Simulation summary

DFT (r2SCAN) gives Al3Na4HSi3O14 (No. 9) a formation enthalpy of -2.65 eV per atom.
DFT (r2SCAN) predicts that FeBa3Si2O8 (No. 12) has a formation enthalpy of -2.95 eV per atom.
r²SCAN+rVV10 gives InRbO2 (No. 152) a formation enthalpy of -1.65 eV per atom.
DFT (PBEsol) predicts that IrPd2SbTe2 (No. 62) has a formation enthalpy of -0.30 eV per atom.
DFT (r2SCAN) predicts that cubic praseodymium dihydride (no spin) has a formation enthalpy of -0.72 eV per atom. Experiment gives PrH2 (Fm-3m) a formation enthalpy of -47.4 kcal/mol (298 K).
r²SCAN+rVV10 predicts that HfSc2MgTe6 (No. 162) has a formation enthalpy of -1.20 eV per atom.
DFT (r2SCAN) gives MoWTi2C4 (No. 186) a formation enthalpy of -0.61 eV per atom.
DFT (r2SCAN) gives GaRh3Sb (No. 187) a formation enthalpy of -0.39 eV per atom.